Calculated properties

Mg₃S₄Se₂Zn₃ (P3m1), P atom occupying a S lattice site (site 3 of 4), 6.25% P doping by DFT (PBEsol) (remark: doubtful: the moment doesn't fit the electron count, so bands are partly filled on this k-mesh) -> total spin moment per cell 0.503 Bohr magnetons, maximum atom-resolved spin moment 0.138 Bohr magnetons
Al₃As₆GaIn₂ (P3m1), neutral As vacancy (site 2 of 6), calculated in a cell of 36 atoms by DFT (r2SCAN) (remark: doubtful) -> total spin moment per cell 0.333 Bohr magnetons, maximum atom-resolved spin moment 0.037 Bohr magnetons
HfS₄V (P-3m1), Bi atom occupying a Hf lattice site, on 1 of 6 sublattice sites by HSEsol -> total spin moment per cell 6.611 Bohr magnetons, maximum atom-resolved spin moment 1.160 Bohr magnetons
InSiTe3 (P-31m), Bi substituting for Si, 8.33% Bi by DFT (LDA) (remark: doubtful) -> total spin moment per cell 0.456 Bohr magnetons, maximum atom-resolved spin moment 0.103 Bohr magnetons
CdMg₆O₈Zn (C2/m), neutral interstitial F, calculated in a cell of 32 atoms by DFT (r2SCAN) -> total spin moment per cell 1 Bohr magnetons, maximum atom-resolved spin moment 0.519 Bohr magnetons
rocksaline MgMoN₂, Zn atom occupying a Mo lattice site, on 1 of 8 sublattice sites by DFT (r2SCAN) (remark: doubtful: the moment doesn't fit the electron count, so bands are partly filled on this k-mesh) -> total spin moment per cell 1.142 Bohr magnetons, maximum atom-resolved spin moment 0.222 Bohr magnetons
AlAsGa₃P₃ (Pmm2), neutral Ga vacancy (site 3 of 3), calculated in a cell of 32 atoms by DFT (PBEsol) (remark: doubtful: the moment doesn't fit the electron count, so bands are partly filled on this k-mesh) -> total spin moment per cell 0.718 Bohr magnetons, maximum atom-resolved spin moment 0.099 Bohr magnetons
CdGeIn₂N₄ (I-42m), neutral Ge vacancy, calculated in a cell of 32 atoms by DFT (r2SCAN) -> total spin moment per cell 4 Bohr magnetons, maximum atom-resolved spin moment 0.617 Bohr magnetons